With r2SCAN+rVV10, we obtain for tetragonal CsNaMn2P2 (P4/nmm) a G of 25 GPa and a Young modulus of 59 GPa. With r²SCAN, we obtain for hexagonal LiFe3Ni3P4 (P-6m2) a G of 75 GPa and a Young modulus of 191 GPa.